{"compound": "TaBiV₂O₁₀", "space_group": "P4", "method": "PBE", "remark": "doubtful", "hole effective mass (harmonic mean over directions) [m_0]": 1.661}
{"compound": "cubic RbCdF3", "space_group": "Pm-3m", "method": "PBEsol", "remark": "doubtful", "hole effective mass (harmonic mean over directions) [m_0]": 0.905}